DFT results

With DFT-PBEsol, we obtain for Bi₄Mg₄Ca₃BaH₄ [I4mm, No. 107] an arithmetic mean of the Voigt and Reuss shear moduli of 25.15 GPa, a Hill-averaged Young's modulus of 61.83 GPa, a second-order elastic constant C11 of 71.44 GPa, a second-order elastic constant C12 of 27.45 GPa, a second-order elastic constant C13 of 23.37 GPa and a second-order elastic constant C33 of 54.88 GPa.